Simulation summary

With PBEsol, we obtain for LaAuTe<sub>2</sub> in Pc a ΔE<sub>f</sub> of -0.82 eV per atom.